Q: What does r2SCAN meta-GGA give for ReN2 (rhenium dinitride) (C2/m, monoclinic)?
A: The net magnetic moment is 0.0 μB/atom.

Q: What does r2SCAN meta-GGA give for CaMg2N2 (calcium magnesium nitride) (P-3m1, trigonal)?
A: The net magnetic moment is 0.0 μB/atom.

Q: What does r2SCAN+U give for Na2FeRuO6 (P21/c, monoclinic)?
A: The net magnetic moment is 0.4 μB/atom.

Q: What does r2SCAN meta-GGA give for Ca3RuCu2 (Pmmm, orthorhombic)?
A: The net magnetic moment is 0.0 μB/atom.

Task: estimate the r2SCAN meta-GGA result for La2V2Ge3 (Ima2, orthorhombic).
Answer: net magnetic moment 0.4 μB/atom

Q: What does r2SCAN meta-GGA give for Zr2Ge3 (Imma, orthorhombic)?
A: The net magnetic moment is 0.0 μB/atom.

Q: What does r2SCAN+rVV10 give for ZrO(C2O4) (zirconyl oxalate) (Cccm, orthorhombic)?
A: The net magnetic moment is 0.0 μB/atom.

Q: What does r2SCAN meta-GGA give for Mn2Ge (P4/nmm, tetragonal)?
A: The net magnetic moment is 0.0 μB/atom.

Q: What does r2SCAN meta-GGA give for MnPdPt2 (P4/mmm, tetragonal)?
A: The net magnetic moment is 1.2 μB/atom.

Task: estimate the HSE06 hybrid DFT result for Li3Fe(O2)3 (P6322).
Answer: net magnetic moment 0.0 μB/atom

Q: What does r2SCAN+rVV10 give for K4Mg2OsNbO6F6 (I4/mmm)?
A: The net magnetic moment is 0.0 μB/atom.

Task: estimate the r2SCAN meta-GGA result for MnInAl2 (P4/nmm) (remark: the magnetic order is undecided).
Answer: net magnetic moment 0.1 μB/atom